DFT results

(0001) face of beta-Si$_3$N$_4$ carrying 6.0 NH$_2$ sites and 6.0 NH sites per nm², band of the Si-N stretch of NH bonded to Hf and Si (mixed with the motion of the slab's own bonds; twist of NH2 bonded to Hf and Si; 2 modes per cell) at the reacting site before the step N-Hf(NH2)(NMe2)2* + NH3 → N-Hf(NH2)2(NMe2)* + HNMe2 (earlier: Hf(NMe2)4 binds at N-H and loses NMe2 as HNMe2, then NH3 replaces the grafted group's NMe2 with NH2, releasing HNMe2), cell area 1.5 nm² by rev-vdW-DF2 (remark: not checked against measurements) => infrared intensity I$_⊥$ (per cell, field perpendicular to the surface plane) 95 km/mol
Ga-Zn-O in the amorphous phase (Ga:Zn at. ratio 1:5), O atom (bonded to 1 Ga and 3 Zn at 1.83 to 2.14 Å), defect-free, melt-quenched sample 7 by HSE06 on r²SCAN geometries (remark: such values missed their lab check; a learned potential made the glass) => ¹⁷O quadrupolar coupling constant C_Q 2.56 MHz
clean Si-Co-Si trilayer-terminated CoSi$_2$(111), Cl atom (bonded to W; Cl-W 2.30 Å) of intact adsorbed WCl5, surface coverage 0.91 nm⁻² by r²SCAN ΔSCF on r²SCAN+rVV10 geometries (remark: its lab check passed, but had no case like this; may be in another magnetic state; at best metastable, as a reacted form is lower) => Cl 2p3/2 BE (vs. E$_F$, one-point calibration to experiment) 197.65 eV
clean (100)-oriented TiN surface, surface Ti atom (bonded to 5 N, and to C of the adsorbate; 0.1 Å below the adsorbate-free surface's top heavy atom; one of 2 alike) beside intact adsorbed BMe3, surface coverage 0.86 nm⁻² by r²SCAN ΔSCF on r²SCAN+rVV10 geometries (remark: its lab check passed, but had no case like this) => binding energy offset of the titanium 2p3/2 photoemission peak from the substrate's own peak 0.06 eV, initial-state contribution to the Ti 2p3/2 core-level shift relative to the substrate peak 0.16 eV, core-hole screening contribution to the Ti 2p3/2 BE shift relative to the substrate signal -0.10 eV
chlorinated (0001) surface of α-Al$_2$O$_3$ carrying 5.1 terminal (singly bonded) Cl and 5.1 bridging OH per nm², surface O atom (bonded to 3 Al, and to Si of the adsorbate; 2.6 Å below the adsorbate-free surface's top heavy atom) beside the adsorbed product of the step O-H* + SiH2(NEt2)2 → O-SiH2(NEt2)* + HNEt2, surface coverage 0.73 nm⁻² by r²SCAN ΔSCF on r²SCAN+rVV10 geometries (remark: its lab check passed, but had no case like this; the product may have lower forms) => O 1s BE (vs. E$_{vac}$ of the adsorbate-free surface, one-point calibration to experiment) 538.88 eV, binding energy offset of the oxygen 1s photoemission peak from the substrate's own peak 0.76 eV, initial-state contribution to the O 1s core-level shift relative to the substrate peak 1.00 eV, core-hole screening contribution to the O 1s BE shift relative to the substrate signal -0.24 eV
Ga3AlP4 (P-43m), Re on Ga's site, an ordered alloy by DD-RSH-CAM => zero-phonon transition energy for electron capture by the q = +1 defect 1.72 eV, lattice reorganization energy λ (e⁻ capture, initial q = +1) 0.09 eV, emission peak energy for radiative electron capture in charge state +1 1.63 eV, full width at half maximum of the emission band at 300 K for electron capture at charge +1 0.16 eV
amorphous multicomponent oxide with In, Ga and Zn cations in a mole ratio of 2:3:1, O atom (bonded to 2 Ga and 1 Zn; 2.60 Å from the defect) at interstitial H (charge -1; as H on metal; nearest metals Ga at 1.6 Å, Ga at 2.3 Å, Ga at 2.5 Å, Ga at 2.7 Å and Ga at 3.0 Å) by HSE06 on r²SCAN geometries (remark: such values missed their lab check; a learned potential made the glass; usually not the lowest form at this charge) => ¹⁷O quadrupolar coupling constant C_Q 4.83 MHz
amorphous ZrSiO4, one H2 molecule, at one cell's bottleneck, in a ring of 3 Zr, 2 Si and 5 O atoms, centred 1.6 Å from the nearest atom of the undisturbed glass, closest contact H to O 1.98 Å by r²SCAN+rVV10 (remark: not checked against measurements; a learned potential made the glass; bonds of the glass change) => permeation barrier (highest point on the lowest-barrier path through the glass, relative to the free gas) 0.93 eV, diffusion barrier (highest point on the lowest-barrier path through the glass, relative to the lowest-energy site) 1.07 eV, zero-point energy correction to the permeation barrier 0.16 eV
an O vacancy near the interface of SiO2 on the polar faces of GaN, 1.1 Å into the amorphous SiO2 from interface 2, the N face, (000-1), of GaN against SiO2, total charge 0, reaction: Si-Si + H2O → Si-OH + H-Si by r²SCAN+rVV10 (remark: one path at one site in one model; an end point may not be fully relaxed; not checked against measurements) => E$_{TS}$ − E$_{IS}$ 1.98 eV
low quartz (SiO$_2$), interstitial Ir, charge 0, spin 1/2, about C1 symmetry, nucleus: Si with 4 O at 1.64 to 2.03 Å and 1 Ir at 2.25 Å, 2.25 Å from the atom with the most spin by HSE06 => ∫(ρ↑ − ρ↓) dV over the atom's Voronoi cell -0.016 electrons, PAW-sphere s spin population of the atom -0.004 electrons, integrated p spin density inside the atomic PAW sphere -0.006 electrons, atomic d spin population ρ$_d$ (PAW sphere) -0.002 electrons
Al(CH$_3$)$_2$/Al-terminated Al$_3$Ti(110) with an Br precoverage of 8.6 nm⁻², surface cell area 1.4 nm² by rev-vdW-DF2 (remark: the surface itself rearranges; the layer rearranges into a lower form than its reference; the layer has a lower arrangement that the search missed; may include a further rebuilding of the surface) => adsorbate Al–C bond length 1.95 Å, adsorbate C–H bond length 1.10 Å
gas-phase reaction Si(OCH3)3(CH2CH2CH3) + cyclo[NHSiH2NHSiH2] → Si(OCH3)2(CH2CH2CH3)(NHSiH2NHSiH2OCH3), second reactant: a molecular model of a silazane ring of two Si; surface modeled: silicon nitride by PW6B95-D3(BJ)//ωB97X-D3(BJ) (remark: not checked against measurements; a structure keeps a stray imaginary mode) => molar reaction enthalpy Δ$_r$H at T = 298 K -108.5 kJ/mol